First-principles data

formula & space group & method & net magnetization [μB/atom] \\
\hline
RhLiCs2F6 & #225 & r²SCAN+rVV10 & 0.00 \\
PdLaH3 & #221 & DFT (r2SCAN) & 0.00 \\
KBSe2 & #70 & r²SCAN+rVV10 & 0.00 \\
NbCa2ON2 & #164 & r²SCAN+rVV10 & 0.00 \\
ZnSeO4 & I-4 & DFT (r2SCAN) & 0.00 \\
SrGa8 & I4/mmm & DFT (PBEsol) & 0.00 \\
Be3Cu2Ti & #191 & DFT (PBEsol) & 0.00 \\
Ga2CaS4 & #70 & DFT (r2SCAN) & 0.00 \\
AuAgPd2 & #139 & DFT (r2SCAN) & 0.00 \\
TiKS2 & #194 & DFT (r2SCAN) & 0.00 \\
ScLiS2 & #156 & DFT (r2SCAN) & 0.00 \\
Hg2SO4 & #15 & r²SCAN+D4 & 0.00 \\